{"compound": "cubic Rb2KGdCl6", "space_group": "#225", "method": "r2SCAN+rVV10", "average volume per atom [Å³/atom]": 34}